Computed values

We ran DFT-LDA on Al on the Ta site in TaSi2 [No. 151] (1 out of 9) (remark: doubtful: the average over energy may be far from the value at the Fermi level itself, and can even change the other way) and found that its mean density of states in a window of roughly ±0.4 eV centred on EF is 0.288 states/eV per atom.
When Mg3Pt12Ge [No. 123] is calculated with HSE, the mean density of states in a window of roughly ±0.4 eV centred on EF is 0.546 states/eV per atom.
We ran GGA-PBEsol on MoCr4Pt [No. 216] and found that its mean density of states in a window of roughly ±0.4 eV centred on EF is 0.936 states/eV per atom.
We ran GGA-PBEsol on Pd on the Ni site in Ni3Ga7 [No. 229] (1 out of 12) and found that its mean density of states in a window of roughly ±0.4 eV centred on EF is 0.258 states/eV per atom.
We ran HSE on Fe on the Cu site in KCuF3 [No. 221] (1 out of 7) and found that its mean density of states in a window of roughly ±0.4 eV centred on EF is 0.103 states/eV per atom, its cell spin magnetic moment is 0.000 Bohr magnetons and its largest atomic spin magnetic moment is 4.238 Bohr magnetons.
We ran GGA-PBEsol on MnVCrWO8 [No. 35] and found that its mean density of states in a window of roughly ±0.4 eV centred on EF is 0.447 states/eV per atom, its spin polarisation near the Fermi level is 53.51 %, its largest atomic spin magnetic moment is 3.657 Bohr magnetons and its E_mix (ref. MnCr2WO8 and MnV2WO8, both Cmmm) is -4.538 meV per atom.
We ran BEEF-vdW on MgPd9Zn2 [No. 123] and found that its mean density of states in a window of roughly ±0.4 eV centred on EF is 0.850 states/eV per atom.
We ran GGA-PBEsol on Nb3B2 [No. 127] and found that its mean density of states in a window of roughly ±0.4 eV centred on EF is 0.325 states/eV per atom.
When Al on the Sn site in NbMoSn4 [No. 140] (x_Al = 12.5%) is calculated with OFR2, the mean density of states in a window of roughly ±0.4 eV centred on EF is 0.608 states/eV per atom.
We ran MGGAC on Pt8NaNi23 [No. 123] and found that its mean density of states in a window of roughly ±0.4 eV centred on EF is 0.979 states/eV per atom, its spin polarisation near the Fermi level is -70.34 % and its largest atomic spin magnetic moment is 0.992 Bohr magnetons.
When neutral antisite Mo on the Hf sublattice in Hf2MoFe3 [No. 166] (24 atoms per supercell) is calculated with r²SCAN (remark: not the ground state), the mean density of states in a window of roughly ±0.4 eV centred on EF is 0.750 states/eV per atom, the spin polarisation near the Fermi level is 20.65 %, the cell spin magnetic moment is 22.9 Bohr magnetons and the largest atomic spin magnetic moment is 2.483 Bohr magnetons.
When Al on the Mg site in CaMg4Pd2 [No. 136] (1 out of 16) is calculated with r²SCAN, the mean density of states in a window of roughly ±0.4 eV centred on EF is 0.396 states/eV per atom.
When Cd on the Al site in In2Al [No. 15] (1 out of 8) is calculated with r²SCAN (remark: doubtful), the mean density of states in a window of roughly ±0.4 eV centred on EF is 0.387 states/eV per atom.
When WMo4Al [No. 2] is calculated with GGA-PBEsol, the mean density of states in a window of roughly ±0.4 eV centred on EF is 0.582 states/eV per atom, the Hill shear modulus is 114.7 GPa, the Hill-averaged Young's modulus is 298.0 GPa, the Poisson's ratio νH in the Hill approximation is 0.299, the longitudinal wave speed cL in a polycrystal is 6.088 km/s and the polycrystalline shear wave velocity is 3.259 km/s.
We ran HSE on Ca on the Np site in NpAl3 [No. 221] (1 out of 8) (remark: not the ground state) and found that its mean density of states in a window of roughly ±0.4 eV centred on EF is 0.583 states/eV per atom, its spin polarisation near the Fermi level is 39.08 %, its cell spin magnetic moment is 26.36 Bohr magnetons and its largest atomic spin magnetic moment is 3.456 Bohr magnetons.
We ran r²SCAN on neutral antisite Al on the Ti sublattice in ScTi2Al4 [No. 139] (28 atoms per supercell) and found that its mean density of states in a window of roughly ±0.4 eV centred on EF is 0.740 states/eV per atom.
When Y3Ag2Si4 [C2/m] is calculated with HSE12, the mean density of states in a window of roughly ±0.4 eV centred on EF is 0.260 states/eV per atom.
When V2Sn3Te10 [C2/m] is calculated with DFT-LDA, the mean density of states in a window of roughly ±0.4 eV centred on EF is 0.682 states/eV per atom.
We ran r²SCAN on Co3GaGe2 [No. 191] and found that its mean density of states in a window of roughly ±0.4 eV centred on EF is 0.623 states/eV per atom, its spin polarisation near the Fermi level is -53.48 % and its largest atomic spin magnetic moment is 0.395 Bohr magnetons.
When Ag on the Zn site (site 1 of 3) in TiNi3Zn2 [No. 164] (1 out of 12) is calculated with DFT-LDA, the mean density of states in a window of roughly ±0.4 eV centred on EF is 0.697 states/eV per atom.
We ran GGA-PBEsol on Hf on the Zr site in Y3Zr3TaN8 [No. 166] (1 out of 12) and found that its mean density of states in a window of roughly ±0.4 eV centred on EF is 0.178 states/eV per atom.
We ran r²SCAN+SOC on neutral antisite vanadium on the W sublattice in WTi2VC4 [No. 166] (32 atoms per supercell) and found that its mean density of states in a window of roughly ±0.4 eV centred on EF is 0.376 states/eV per atom.
We ran r²SCAN on Cd on the Pd site in PdSe2 [No. 205] (1 out of 8) and found that its mean density of states in a window of roughly ±0.4 eV centred on EF is 0.522 states/eV per atom.
We ran r²SCAN+SOC on La3Rh4Ga2 [C2/m] and found that its mean density of states in a window of roughly ±0.4 eV centred on EF is 0.588 states/eV per atom.